| compound | symmetry | functional | remark | frequency of the most intense IR-active mode [1/cm] |
|---|---|---|---|---|
| rhombohedral yttrium chromium oxide Y3CrO6 | R-3 | r2SCAN | with a line 89% as strong at 361 cm⁻¹ | 446 |
| Li2NiMn(PO4)2 | P21/m | r2SCAN+U | with a line 91% as strong at 939 cm⁻¹ | 1021 |